Calculations on Fe$_3$NiB$_4$ (space group Imm2, no. 44) (uniaxial strain ∥ [001]: -3%) with MACE-MPA-0 (machine-learned potential) yield a strain energy E$_s$ of 7.899 meV atom⁻¹ and a uniaxial tensile stress (negative in compression) of -10.75 GPa.
With PET-OMAD-S (machine-learned potential), we obtain for rocksalt titanium mononitride (space group Fm$\bar{3}$m, no. 225) (uniaxial strain ∥ [110]: +0.75%) a strain energy E$_s$ of 0.615 meV atom⁻¹ and a uniaxial tensile stress (negative in compression) of 2.827 GPa.
With DFT (PBEsol), we obtain for zinc-blende SiGe (space group F-43m) (+2.4% biaxial strain in the (110) plane) a strain energy E$_s$ of 13.62 meV atom⁻¹ and a mean in-plane normal stress in the tension-positive convention of 4.233 GPa.
Calculations on Ga$_2$SiTe (space group P3m1, no. 156) (+2% biaxial strain in (0001), no Poisson relaxation) with PET-OMat-S+D3(BJ) (machine-learned potential) yield a strain energy E$_s$ of 8.219 meV atom⁻¹ and a mean in-plane normal stress in the tension-positive convention of 2.480 GPa.
With PBE+D3(BJ), we obtain for BiPF10 (space group P-1) (+2% biaxial strain in the (010) plane) a strain energy E$_s$ of 0.402 meV atom⁻¹ and a mean in-plane normal stress in the tension-positive convention of 0.290 GPa.
Calculations on CoCu (space group P3m1, no. 156) (biaxially strained by +1.5% in the (0001) plane) with MACE-MPA-0 (machine-learned potential) yield a strain energy E$_s$ of 5.589 meV atom⁻¹ and a mean in-plane normal stress in the tension-positive convention of 5.035 GPa.
Calculations on CsCl-type TiRu (uniaxial strain ∥ [001]: +1%) with SevenNet-l3i5 (machine-learned potential) yield a strain energy E$_s$ of 1.017 meV atom⁻¹ and a uniaxial tensile stress (negative in compression) of 2.208 GPa.
Calculations on Ba$_2$ZrTiO$_6$ (space group P4/mmm, no. 123) (+2% strain along [110], no Poisson relaxation) with rigid-ion Morse (force field) yield a strain energy E$_s$ of 4.977 meV atom⁻¹ and a uniaxial tensile stress (negative in compression) of 5.630 GPa.
With SevenNet-l3i5 (machine-learned potential), we obtain for Fe$_2$CoNi (space group Pmma, no. 51) (biaxially strained by +2% in the (010) plane) a strain energy E$_s$ of 4.338 meV atom⁻¹ and a mean in-plane normal stress in the tension-positive convention of 2.630 GPa.
With Tersoff (force field), we obtain for ordered Ge$_{0.625}$Si$_{0.375}$ (space group P3m1, no. 156) (uniaxial strain ∥ [11$\bar{2}$0]: +0.5%) a strain energy E$_s$ of 0.246 meV atom⁻¹ and a uniaxial tensile stress (negative in compression) of 0.726 GPa.
With DFT (PBE), we obtain for Mg$_2$SnSiAs$_4$ (space group I$\bar{4}$, no. 82) (biaxially strained by -2% in the (110) plane) (remark: doubtful: it includes the strain energy of another functional's geometry) a strain energy E$_s$ of 16.29 meV atom⁻¹.
Calculations on wurtzite aluminium nitride (uniaxial strain ∥ [1$\bar{1}$00]: -0.5%) with PET-OMAD-S (machine-learned potential) yield a strain energy E$_s$ of 0.262 meV atom⁻¹ and a uniaxial tensile stress (negative in compression) of -1.588 GPa.